Simulation summary

Within vdW-DF-cx, a neutral antimony-site vacancy in ScSbO4 in I41md, no. 109 (vs. pure elements, 24 atoms/cell) (remark: doubtful: it includes the strain energy of another functional's geometry) is found to have an energy of formation of 11.83 eV.

Neutral antisite arsenic on the titanium sublattice in CrTiAs in P-62m, no. 189 (vs. pure elements, 27 atoms/cell) was studied in SevenNet-l3i5 (machine-learned potential), where its energy of formation equals 2.37 eV.

Within r2SCAN meta-GGA, neutral antisite nickel on the gold sublattice (next to 8 Au and 4 Ni) in Au2NiMo in P4mm, no. 99 (vs. pure elements, 32 atoms/cell) is found to have an energy of formation of 0.33 eV.

A neutral lanthanum self-interstitial in La3GeSe2 in Immm, no. 71 (vs. pure elements, 30 atoms/cell) was studied in SOGGA (remark: doubtful: it includes the strain energy of another functional's geometry), where its energy of formation equals 2.78 eV.

A neutral H interstitial in Ga2SSe2 in Cm (30-atom cell, from the pure elements) was studied in HSE06 hybrid DFT (remark: doubtful: it includes the strain energy of another functional's geometry), where its energy of formation equals 1.59 eV.

Neutral krypton at an interstitial site in InCa6O8 in Fm-3m, no. 225 (vs. pure elements, 30 atoms/cell) was studied in HSE06 hybrid DFT (remark: doubtful: it includes the strain energy of another functional's geometry), where its energy of formation equals 1.91 eV.

A neutral N interstitial in RuPdSi4 in R-3m (24-atom cell, from the pure elements) was studied in LAK (remark: doubtful: it includes the strain energy of another functional's geometry), where its energy of formation equals -0.17 eV.

A neutral molybdenum-site vacancy (site 1 of 2) in ordered TaMoSe2.5Te1.5 in P1, no. 1 (vs. pure elements, 24 atoms/cell) was studied in MACE-MPA-0 (machine-learned potential) (remark: doubtful: it includes the strain energy of another functional's geometry), where its energy of formation equals 2.97 eV.